Formula  System  Functional  Remark  ΔE(IM3, adduct) relative to separated reactants [kJ mol⁻¹]  ΔE_elec of TS4 (Si–N cleavage) vs. separated reactants [kJ mol⁻¹]  ΔE_elec of the product complex vs. separated reactants [kJ mol⁻¹]
the aqueous cleavage of the Si-N bond of SiF3-N(SiH3)2 (a cluster model of silicon nitride) by HF2⁻  4 further explicit waters, etchant at 1 mol/L, associative path  ωB97M-V/SMD//B3LYP-D4  this method missed its lab check  -146.8  -120.3  -151.6